Calculated properties

Crystal; Symmetry; Functional; E_f [eV atom⁻¹]
ordered ZnSi0.5Ge0.5Sb2; No. 7; MACE-MPA-0 (machine-learned potential); 0.0